Calculated properties

According to r2SCAN+SOC, CTaZr (P31m, trigonal) has an atomic volume of 15 Å³ per atom.
According to r²SCAN, 10H-CSi (P3m1, trigonal) (ε = +1% along [0001], all other strain components zero) has a lowest zone-centre optic mode frequency (negative when imaginary) of 93.40 cm^-1, an orientationally averaged electronic relative permittivity ε<sub>r</sub>,∞ of 6.643, an orientationally averaged refractive index in the long-wavelength limit of 2.577 and a birefringence (n<sub>e</sub> − n<sub>o</sub>) of 0.057. In the lab, unstrained CSi (phase not stated) shows an electronic permittivity of 6.6 and a size of the birefringence of 0.043 (single crystal, at 589 nm). In the lab, unstrained CSi (α, P63mc) shows a refractive index of 2.55.
According to N12-SX, BaFMgP (P4/nmm, tetragonal) has a theoretical VBM–CBM gap of 2.3 eV.
According to evGW0@r2SCAN, BiKO<sub>6</sub>Sc<sub>2</sub> (R3, rhombohedral) (under 8 GPa pressure) has a theoretical direct gap E<sub>g</sub>,dir of 3.438 eV.